Calculated properties

Ga2Te3 (I41md), evaluated at temperature T = 600 K; r2SCAN+rVV10; median free path ℓ of the phonons that carry heat 13 nm; median v_g of heat-carrying phonons 1.4 km/s; median heat-carrier lifetime 9.9 ps
Lu2O2(O2) (C2/m), free carriers (electrons); r2SCAN with spin–orbit coupling; Seebeck coefficient (1e+18 cm⁻³ doping, 600 K) -800 μV K⁻¹; Seebeck coefficient (1e+19 cm⁻³ doping, 600 K) -602 μV K⁻¹; Seebeck coefficient (1e+20 cm⁻³ doping, 600 K) -403 μV K⁻¹; Seebeck coefficient (1e+21 cm⁻³ doping, 600 K) -207 μV K⁻¹
Rb3Ce2YTe6 (C2/m), evaluated at temperature T = 600 K; r2SCAN+rVV10; phonon frequency at 50% of cumulative κ_lat (grain size 100 nm) 45 cm⁻¹; phonon frequency at 90% of cumulative κ_lat (grain size 100 nm) 83 cm⁻¹
NiAs2O4 (P42/mbc), at 300 K; r2SCAN+U; median free path ℓ of the phonons that carry heat 54 nm; median v_g of heat-carrying phonons 2.7 km/s; median heat-carrier lifetime 19 ps
GaAl7N8 (Cm), evaluated at temperature T = 600 K; DFT-r2SCAN; median free path ℓ of the phonons that carry heat 200 nm; median v_g of heat-carrying phonons 5.6 km/s; median heat-carrier lifetime 34 ps
Ba4CaTe5 (R-3m), evaluated at temperature T = 300 K; r2SCAN+rVV10; phononic part of the thermal conductivity 3.8 W/m·K; lattice thermal conductivity κ_pure of isotopically pure material 3.9 W/m·K; lattice thermal conductivity at a grain size of 100 nm 2.8 W/m·K; phonon thermal diffusivity 3.8 mm²/s; C_V/V 1.00 MJ/(m³ K); specific-heat-weighted anharmonic phonon linewidth in percent of frequency 1.2
Ba3Sr2Si2N6 (C2/c); DFT-r2SCAN; √⟨u_a²⟩ of Ba at 298 K 0.101 Å; rms vibrational amplitude of Ba in the b direction at 298 K 0.095 Å; rms displacement of Ba along c at 298 K 0.097 Å; √⟨u_a²⟩ of Sr at 298 K 0.084 Å; rms vibrational amplitude of Sr in the b direction at 298 K 0.096 Å; rms displacement of Sr along c at 298 K 0.090 Å
Y3VO5(OH)3 (P21/m); r2SCAN+U; c_v at 298 K 0.572 J/g·K
Ag3BO3 (R-3c); DFT-r2SCAN; maximum phonon frequency 1289 cm⁻¹; maximum ω_LO(Γ) 1289 cm⁻¹; average phonon wavenumber 365 cm⁻¹; Debye temperature from the mean lattice vibrational frequency 701 K; maximum phonon gap 264 cm⁻¹; zero-point energy (ZPE) 68.0 meV per atom
BaTm2S4 (Pnma); r2SCAN+rVV10; maximum phonon frequency 337 cm⁻¹; maximum ω_LO(Γ) 337 cm⁻¹; average phonon wavenumber 177 cm⁻¹; Debye temperature from the mean lattice vibrational frequency 339 K; maximum phonon gap 0 cm⁻¹; zero-point energy (ZPE) 32.9 meV per atom
AgSiBO4 (I-4); DFT-r2SCAN; maximum phonon frequency 1138 cm⁻¹; maximum ω_LO(Γ) 1138 cm⁻¹; average phonon wavenumber 522 cm⁻¹; Debye temperature from the mean lattice vibrational frequency 1001 K; maximum phonon gap 141 cm⁻¹; zero-point energy (ZPE) 97.1 meV per atom
BaH2TeO2F4 (Pmn21), hole-type charge carriers; HSE06 with spin–orbit coupling (remark: The holes are so heavy that they may hop rather than move in bands, which the calculation assumes); Seebeck coefficient (1e+18 cm⁻³ doping, 900 K) 865 μV K⁻¹; Seebeck coefficient (1e+19 cm⁻³ doping, 900 K) 666 μV K⁻¹; Seebeck coefficient (1e+20 cm⁻³ doping, 900 K) 468 μV K⁻¹; Seebeck coefficient (1e+21 cm⁻³ doping, 900 K) 266 μV K⁻¹
MgHgSe2 (Pmn21); r2SCAN+rVV10; avg. on-site spring constant k of Mg 95 N/m; avg. on-site spring constant k of Hg 70 N/m; avg. on-site spring constant k of Se 110 N/m
K3SmAs2S8 (C2/c); r2SCAN and r2SCAN+rVV10; ω_LO,max 469 cm⁻¹
NaNiIO6 (P312); DFT-r2SCAN; minimum Ni–O interatomic distance 1.87 Å; minimum I–O interatomic distance 1.89 Å; minimum Na–O interatomic distance 2.40 Å
MnPtS4 (C2/m), at 600 K; r2SCAN+rVV10; median phonon group velocity (heat-carrying modes, κ_max direction) 2.5 km/s; median τ_ph (heat carriers, highest-κ direction) 16 ps